According to transition-state theory on rev-vdW-DF2//r2SCAN+rVV10 (no better than guessing on published processes), the initial uptake of tetrakis(ethylmethylamido)hafnium with no inhibitor on pair of bare Ru(0001) and, as its reference, amorphous HfO2 with 6.7 OH/nm² (gas-phase precursor at a pressure of 10 Pa) (remark: this method missed its lab check on sticking probabilities; first steps on ideal surfaces, not a film's selectivity; one patch of a glass that a learned potential made; this approach missed its lab check on selectivity; uptake on HfO2 may be too high; uptake on Ru(0001) may be too high) has a log10 of the uptake rate on Ru(0001) over that on HfO2 (150 °C) of 0.0, a log10 of the uptake rate on Ru(0001) over that on HfO2 (250 °C) of 0.0 and a log10 of the uptake rate on Ru(0001) over that on HfO2 (350 °C) of 0.0.